1. orthorhombic Al2 Rh1 Zn1 (#67): r2SCAN net magnetic moment 0.00 μB per atom
2. Sc3ZrN4 (Cmmm): r2SCAN net magnetic moment 0.00 μB per atom
3. hexagonal C1 N2 Re7 (#187): r2SCAN net magnetic moment 0.00 μB per atom
4. orthorhombic Ac1 Bi1 O2 Te1 (#63): r2SCAN+rVV10 net magnetic moment 0.00 μB per atom
5. triclinic Br8 Cl4 Si1 Zr6 (#2): r2SCAN net magnetic moment 0.00 μB per atom
6. orthorhombic C2 Mg1 O6 Sc6 (#63): r2SCAN net magnetic moment 0.00 μB per atom
7. monoclinic C4 Hf3 Sc1 (#11): r2SCAN net magnetic moment 0.00 μB per atom
8. TlScS2 (P63/mmc): r2SCAN net magnetic moment 0.00 μB per atom